| Formula | Space group | Case | Theory | Result |
|---|---|---|---|---|
| AgTi4 | I4/mmm, #139 | - | DFT (PBEsol) | lowest optical phonon at the zone centre (negative if imaginary) 97.56 cm⁻¹ |
| Ba3AlO | Pm-3m, #221 | in the Ba3InO lattice | revTPSS | density of states within about 0.2 eV of the Fermi level 1.013 states/eV per atom |